| compound | symmetry | functional | bulk modulus [GPa] |
|---|---|---|---|
| Au₂Te₂Se | C2/m, no. 12 | HSE | 86 |